Computed values

Calculations on orthorhombic Y2Co4SiGe in Amm2, no. 38 (periodic 1/1 multilayer) with SevenNet-0 (machine-learned potential) yield an elastic Debye temperature of 357.8 K.
With PET-OMAD-S (machine-learned potential), we obtain for monoclinic CdHgAs2P2 in C2, no. 5 (periodic 1/1 multilayer) an elastic Debye temperature of 207.7 K.
Calculations on tetragonal BaSrCu6Si2 in P-4m2, no. 115 (periodic 1/1 multilayer) with SevenNet-0 (machine-learned potential) yield an elastic Debye temperature of 255.7 K.
With DFT (r2SCAN), we obtain for tetragonal PdPtSi in P4/mmm, no. 123 (periodic 2/2 multilayer) an elastic Debye temperature of 312.1 K.
With MACE-MPA-0 (machine-learned potential), we obtain for orthorhombic TaPd3 in Pmmn, no. 59 an elastic Debye temperature of 317.2 K.
Calculations on triclinic Li2AgAuP4 in P1, no. 1 (periodic 1/1 multilayer) with MACE-MPA-0 (machine-learned potential) yield an elastic Debye temperature of 233.2 K.
With PET-OMat-S (machine-learned potential), we obtain for orthorhombic YCu2Ni2In in Imm2, no. 44 (periodic 1/1 multilayer) an elastic Debye temperature of 318.2 K.
Calculations on tetragonal Rb2SrCaP2 in P-4m2, no. 115 with BEEF-vdW yield an elastic Debye temperature of 190.0 K.
Calculations on orthorhombic MgAsP in I2_12_12_1, no. 24 (periodic 1/1 multilayer) with DFT (LDA) yield an elastic Debye temperature of 288.2 K.
Calculations on HfLi2Ag2Hg in Cm with PET-MAD-S 1.6 (machine-learned potential) (remark: doubtful: it relaxed to a cell whose proportions differ from the given one's by over 8%) yield an elastic Debye temperature of 177.7 K.
With PET-OMat-S (machine-learned potential), we obtain for orthorhombic MgLaNdCoCd in Pmmm, no. 47 (periodic 1/1 multilayer) an elastic Debye temperature of 181.9 K.
Calculations on orthorhombic Ta4ReWCr2 in Pmm2, no. 25 with PET-OMat-S (machine-learned potential) yield an elastic Debye temperature of 310.2 K.